We ran r2SCAN shifted to the HSE06 gap on UPa2NaO8 (F222) and found that its onset of direct absorption at 1 per μm is 3.16 eV, its calculated onset above band gap is 0.12 eV, its onset of direct absorption at 10 per μm is 5.30 eV, its direct absorption at 589 nm is 0.00 per μm and its efficiency of an ideal solar cell 0.5 μm thick by direct absorption is 2.5 %.
When Al5Pt4La2 (Fmmm) is calculated with r2SCAN, the elastic constant (C11) is 199 GPa, the elastic constant (C12) is 80.8 GPa, the elastic constant (C13) is 102 GPa, the elastic constant (C22) is 160 GPa, the elastic constant (C23) is 101 GPa and the elastic constant (C33) is 200 GPa.